{"formula": "A15 RhV3", "xc": "optB86b-vdW", "remark": "doubtful: it includes the strain energy of another functional's geometry", "formation energy [eV/atom]": -0.3}
{"formula": "PdSb2U", "sg": "P4/nmm", "xc": "SevenNet-l3i5 (machine-learned potential)", "formation energy [eV/atom]": -0.4}
{"formula": "FeIr3", "sg": "I4/mmm", "xc": "r²SCAN+rVV10", "formation energy [eV/atom]": -0.1}
{"formula": "BiCl6NS2", "sg": "Immm", "xc": "r²SCAN+D4", "remark": "doubtful: it includes the strain energy of another functional's geometry", "formation energy [eV/atom]": -0.4}
{"formula": "Zr2Si3C2Ge3", "sg": "R3m", "xc": "MS2", "remark": "doubtful: it includes the strain energy of another functional's geometry", "formation energy [eV/atom]": 0.2}
{"formula": "Sr2SnAs2", "sg": "Immm", "xc": "HSE", "remark": "doubtful: it includes the strain energy of another functional's geometry", "formation energy [eV/atom]": -0.9}
{"formula": "Li2MgS6Y3", "sg": "C2/m", "xc": "PET-OMat-S (machine-learned potential)", "formation energy [eV/atom]": -1.8}
{"formula": "GaSe2Te2TlZn", "sg": "C2", "xc": "LDA", "remark": "doubtful: it includes the strain energy of another functional's geometry", "formation energy [eV/atom]": -0.3}
{"formula": "B2O6SiZn", "sg": "R-3", "xc": "RPA@r²SCAN", "formation energy [eV/atom]": -2.5}
{"formula": "Ti3Pt2NiSi3", "sg": "Cm", "xc": "HSE", "formation energy [eV/atom]": -1.0}
{"formula": "MgPd5Ag2", "sg": "I4/mmm", "xc": "GGA-PBEsol", "formation energy [eV/atom]": -0.2}
{"formula": "InGaSb2", "sg": "Cmmm", "xc": "r²SCAN", "remark": "doubtful: it relaxed to a cell whose proportions differ from the given one's by over 8%", "formation energy [eV/atom]": 0.2}
{"formula": "Hf2NbTl", "sg": "Cmcm", "xc": "GGA-PBEsol", "formation energy [eV/atom]": 0.0}
{"formula": "Hf3MoSe6", "sg": "R-3", "xc": "r²SCAN", "formation energy [eV/atom]": -1.2}
{"formula": "AlAu2CuTe4", "sg": "P1", "xc": "MS-B86bl", "remark": "doubtful: it includes the strain energy of another functional's geometry", "formation energy [eV/atom]": -0.2}
{"formula": "F6LiNaSn", "sg": "P312", "xc": "LDA", "formation energy [eV/atom]": -3.1}
{"formula": "CuHg2InS4", "sg": "Pmn2_1", "xc": "GGA-PBEsol", "formation energy [eV/atom]": -0.4}
{"formula": "Al3P2Sb", "sg": "Immm", "xc": "GGA-PBEsol", "formation energy [eV/atom]": -0.2}
{"formula": "HfPtSe6Sn", "sg": "R3", "xc": "r²SCAN+rVV10", "remark": "doubtful: it includes the strain energy of another functional's geometry", "formation energy [eV/atom]": -0.7}
{"formula": "Hf4S", "sg": "Pm-3m", "xc": "GGA-PBEsol", "formation energy [eV/atom]": -0.4}
{"formula": "HgMn5Se3Te3", "sg": "P3m1", "xc": "SevenNet-l3i5 (machine-learned potential)", "formation energy [eV/atom]": -0.2}
{"formula": "Br6CaIn", "sg": "Fm-3m", "xc": "HSE", "remark": "doubtful: it includes the strain energy of another functional's geometry", "formation energy [eV/atom]": -1.1}
{"formula": "Al2BiInP2", "sg": "Imm2", "xc": "HSE", "formation energy [eV/atom]": -0.3}
{"formula": "ZrIrSb", "sg": "P-62m", "xc": "r²SCAN+SOC", "formation energy [eV/atom]": -0.7}
{"formula": "CoFe8", "sg": "I4/mmm", "xc": "PET-OMat-S (machine-learned potential)", "formation energy [eV/atom]": 0.0}
{"formula": "C3OTi4", "sg": "Cmmm", "xc": "BLYP", "remark": "doubtful: it includes the strain energy of another functional's geometry", "formation energy [eV/atom]": -1.5}
{"formula": "VRuCoPt", "sg": "Pmmm", "xc": "r²SCAN", "formation energy [eV/atom]": -0.3}
{"formula": "CMn3N2Ti9", "sg": "P-3m1", "xc": "MACE-MPA-0 (machine-learned potential)", "formation energy [eV/atom]": -0.7}
{"formula": "FeNb2Zn", "sg": "P4/mmm", "xc": "RPA@r²SCAN", "remark": "doubtful: it includes the strain energy of another functional's geometry", "formation energy [eV/atom]": 0.0}
{"formula": "Ba3O6Tl2", "sg": "I4/mmm", "xc": "GGA-PBEsol", "formation energy [eV/atom]": -1.9}
{"formula": "Al3Au5", "sg": "P4/mmm", "xc": "r²SCAN", "formation energy [eV/atom]": -0.3}
{"formula": "Ca3O7Sc2", "sg": "I4/mmm", "xc": "AM05", "remark": "doubtful: it includes the strain energy of another functional's geometry", "formation energy [eV/atom]": -2.7}